Simulation summary

Si (Fd-3m), interstitial Ni at the Frank partial of interstitial type, Burgers vector 1/3⟨111⟩, line along ⟨110⟩, fault plane (111), core structure: 5/7 ring, with every atom fourfold, one defect per 15.4 Å of line; dielectric-dependent r2SCAN hybrid on r2SCAN geometries (remark: the same calculation in r2SCAN missed its lab check); defect–dislocation interaction energy at defect charge q = 0, with attraction counted as positive 0.76 eV